Calculated properties

Compound	Space group	Functional	Width of hyperbolic range [eV]	Mean interband ε2 from 800 to 2500 nm
AsBiNi₂	Pbcm, no. 57	DFT (r2SCAN)	0.00	49